DFT results

Compound & Symmetry & System & Theory & Remark & Result \\
\hline
AlB4N5 & I-4m2 & at 10 GPa & DFT-PBEsol & without LO-TO splitting & highest phonon wavenumber at q = 0 (without LO–TO splitting) 1220 cm⁻¹ \\
ordered Hf$_{0.5}$Zr$_{0.5}$RuAs & P$\bar{4}$m2, no. 115 & - & r2SCAN+SOC & - & atomic volume 18.6 Å³ per atom \\
Ba2HFI2 & P-4m2 & - & DFT (LDA) & - & mean high-frequency relative permittivity 4.223; static refractive index n(0) averaged over directions 2.055; optical birefringence (extraordinary minus ordinary) -0.007 \\
CdPb$_{2}$As$_{2}$ & R$\bar{3}$m, no. 166 & at the lattice parameters of CdSn$_{2}$As$_{2}$ & rev-vdW-DF2 & - & calculated E$_{g}$ 0.00 eV \\
Ti$_{2}$PtPd & P4/mmm, no. 123 & - & EAM (force field) & without LO-TO splitting & highest phonon wavenumber at q = 0 (without LO–TO splitting) 273 cm⁻¹ \\
ordered Zr$_{0.5}$Ti$_{0.5}$Br$_{4}$ & P2, no. 3 & - & r2SCAN+D3(BJ)-ATM & without LO-TO splitting & highest phonon wavenumber at q = 0 (without LO–TO splitting) 340 cm⁻¹ \\
Ag3InGa2S6 & C2/m & - & DFT-PBEsol & doubtful: it relaxed to a cell whose proportions differ from the given one's by over 8% & average electron effective mass 0.17 m₀ \\
Ir$_{2}$Ni & P$\bar{3}$m1, no. 164 & ε_[11$\bar{2}$0] = +1%, uniaxial & MACE-MPA-0 (machine-learned potential) & - & atomic volume 13.5 Å³ per atom \\
Sr$_{2}$P & I4$_{1}$/amd, no. 141 & - & optB88-vdW & doubtful: it includes the strain energy of another functional's geometry & E$_{form}$ -0.90 eV per atom \\
ZnHfO3 & R-3 & - & WC & doubtful: it includes the strain energy of another functional's geometry & E$_{form}$ -2.64 eV per atom \\
KRhSe$_{2}$ & R$\bar{3}$m, no. 166 & - & DFT-HSE06 & - & frequency of the lowest Γ-point optical mode (negative values denote imaginary frequencies) 99.25 cm⁻¹ \\
InAu5Al & P4/mmm & - & DFT-r2SCAN & - & phonon-induced electrical resistivity parallel to the basal plane at 300 K 12.92 μΩ·cm; c-axis ρ$_{e}$-ph at 300 K 11.94 μΩ·cm; λ$_{e}$-ph 0.592; average distance an electron travels between collisions at 300 K 8.636 nm \\